Computed values

Formula	System	Method	Remark	Initial-state Zn 1s binding-energy shift (relative to its element's mean in the defect-free film) [eV]	Initial-state Zn 1s binding-energy shift (relative to the same atom without the defect) [eV]
InGaZnO4 (amorphous, low density, 4.75 g/cm³)	Zn atom (bonded to 4 O; 3.60 Å from the defect) at an O vacancy holding one H (charge +1; as H on metal; the missing O was bonded to 1 In and 3 Zn; nearest metals Zn at 1.9 Å, In at 1.9 Å, Zn at 2.0 Å, Zn at 3.1 Å and Zn at 3.2 Å)	r2SCAN meta-GGA	not checked against measurements; a learned potential made the glass; without the cell's charged background, about 0.2 eV higher per unit of positive charge; with the core hole its sign may differ	-0.18	-0.04